Simulation summary

* monoclinic Sc₅SbSe₅ [#8]: r2SCAN meta-GGA formation energy from the elements -1.8 eV per atom